Simulation summary

Bi6TeSe5 in P3m1, neutral Se vacancy (site 2 of 5), 36-atom cell, from the pure elements by PET-OMAD-S+D3(BJ) (machine-learned potential) → energy of formation 1.62 eV
M'-YTaO4 in P2/c, neutral Y-on-Ta antisite, 24-atom cell, from the pure elements by DFT-PBE → energy of formation 3.94 eV
ordered W₀.₅Mo₀.₅Se₂ in P6̄m2, #187, neutral Se monovacancy (next to 3 W), 24-atom simulation cell, with respect to the elemental phases by DFT-r2SCAN (remark: doubtful: it includes the strain energy of another functional's geometry) → energy of formation 3.38 eV
HfTi₂N₃ in P2/m, #10, neutral Ti monovacancy (site 1 of 3), 24-atom simulation cell, with respect to the elemental phases by SevenNet-l3i5 (machine-learned potential) → energy of formation 2.78 eV